Simulation summary

fluorite-type Al2Au, (111) slab, 13.9-Å-thick slab / EAM (force field) / surface energy σ 0.7 J/m2
CrB-type tantalum monoboride, (001) slab, 7.9-Å-thick slab / DFT (PBE) (remark: doubtful: it includes the strain energy of another functional's geometry) / surface energy σ 3.5 J/m2
NbPt2 [Immm], (010) surface, 7.9 Å film / DFT (PBEsol) / surface energy σ 3.0 J/m2
BaSrO2 [R-3m], (11-20) slab, 9.6-Å-thick slab / DFT (PBEsol) (remark: doubtful: it includes the strain energy of another functional's geometry) / surface energy σ 1.0 J/m2
rhombohedral perovskite lanthanum aluminate, (11-20) slab, 5.4-Å-thick slab / PBE+D3 (remark: doubtful: it includes the strain energy of another functional's geometry) / surface energy σ 1.7 J/m2
TaNbC2 [R-3m], (010) slab, 7.9-Å-thick slab / PET-OMat-S (machine-learned potential) / surface energy σ 2.8 J/m2
marcasite-type chromium diantimonide, (001) slab, 4.7-Å-thick slab / DFT (PBE) (remark: doubtful: it includes the strain energy of another functional's geometry) / surface energy σ 0.6 J/m2
In2NAs [P3m1], (11-20) surface, 3.9 Å film / PET-OMat-S (machine-learned potential) / surface energy σ 0.2 J/m2
rhombohedral antimony [R-3m], (0001) slab, 7.4-Å-thick slab / DFT-LDA (remark: doubtful: it includes the strain energy of another functional's geometry) / surface energy σ 0.3 J/m2
BaBiO2Cl [Cmcm], (100) slab, 11.6-Å-thick slab / DFT-LDA / surface energy σ 1.0 J/m2
2-manganese tetraphosphide [P-1], (010) slab, 10.7-Å-thick slab / DFT (PBEsol) (remark: doubtful) / surface energy σ 1.1 J/m2
TaGeSi [P3_212], (0001) slab, 8.9-Å-thick slab / PET-OMat-S (machine-learned potential) / surface energy σ 1.7 J/m2
KTiSe2 [R3m], (11-20) slab, 7.5-Å-thick slab / MACE-MPA-0 (machine-learned potential) / surface energy σ 0.2 J/m2
Ti2SiGe [P2/m], (110) slab, 9.1-Å-thick slab / BLYP (remark: doubtful: it includes the strain energy of another functional's geometry) / surface energy σ 0.6 J/m2
chalcopyrite copper indium diselenide, (110) slab, 10.2-Å-thick slab / PBE+D3(BJ) (remark: doubtful: it includes the strain energy of another functional's geometry) / surface energy σ 0.6 J/m2
Li3LaBi2 [P-3m1], (10-10) slab, 16.2-Å-thick slab / PBE+D3 (remark: doubtful: it includes the strain energy of another functional's geometry) / surface energy σ 1.1 J/m2
Nb (niobium), (110) slab, 9.3-Å-thick slab / MEAM (force field) / surface energy σ 2.3 J/m2 [measured: Nb (Im-3m): mean surface energy 2.1 J/m² (high temperature, near melting point)]
SrCo2P2 [I4/mmm], (101) slab, 7.1-Å-thick slab / DFT (r2SCAN) (remark: doubtful: it includes the strain energy of another functional's geometry) / surface energy σ 1.2 J/m2
ZnGeN2 (zinc germanium nitride) [R3m], (11-20) slab, 9.7-Å-thick slab / DFT (PBEsol) (remark: doubtful: it includes the strain energy of another functional's geometry) / surface energy σ 1.3 J/m2
CdZn4Se5 [I-4m2], (100) slab, 8.2-Å-thick slab / Stillinger-Weber (force field) / surface energy σ 0.9 J/m2
Ga3AlAs4 [P3m1], (11-20) slab, 10.0-Å-thick slab / DFT (PBEsol) / surface energy σ 0.6 J/m2
SrAg4As2 [R-3m], (10-11) slab, 3.9-Å-thick slab / PET-MAD-S 1.6 (machine-learned potential) / surface energy σ 0.8 J/m2
FeCoPtNi [P4mm], (110) surface, 5.5 Å film / DFT (PBE) (remark: doubtful: it includes the strain energy of another functional's geometry) / surface energy σ 2.3 J/m2
Cd2ZnS2Se [Imm2], (010) surface, 6.2 Å film / PET-OMat-S (machine-learned potential) / surface energy σ 0.4 J/m2
GeSi2N4 [P2_1/m], (001) slab, 13.6-Å-thick slab / RPBE+D3 (remark: doubtful: it includes the strain energy of another functional's geometry) / surface energy σ 2.3 J/m2
HfSiO4 (hafnium silicate) [Cmmm], (010) slab, 9.8-Å-thick slab / PET-OMat-S+D3(BJ) (machine-learned potential) / surface energy σ 1.8 J/m2
RuIrSi4 [R-3m], (11-20) surface, 3.8 Å film / DFT (PBEsol) / surface energy σ 1.5 J/m2
TaWSi4 [Cmmm], (010) slab, 12.0-Å-thick slab / DFT (PBEsol) / surface energy σ 2.5 J/m2
rock-salt silicon carbide, (001) slab, 16.2-Å-thick slab / PBE+D3 (remark: doubtful: it includes the strain energy of another functional's geometry) / surface energy σ 1.8 J/m2 [measured: SiC (phase not stated): mean surface energy 2.8 J/m² (ceramic)]
MnFe [P4/mmm], (110) slab, 3.4-Å-thick slab / MACE-MPA-0 (machine-learned potential) / surface energy σ 2.4 J/m2
In2AlP2As [Imm2], (100) slab, 8.3-Å-thick slab / DFT (r2SCAN) (remark: doubtful: it includes the strain energy of another functional's geometry) / surface energy σ 0.7 J/m2
delta1-molybdenum mononitride, (11-20) slab, 8.5-Å-thick slab / DFT-LDA (remark: doubtful: it includes the strain energy of another functional's geometry) / surface energy σ 2.5 J/m2